Crystal & Symmetry & Functional & Formation enthalpy [eV atom⁻¹] \\
\hline
cesium phosphide Cs$_{3}$P$_{7}$ & #146 & r2SCAN+rVV10 & -0.48 \\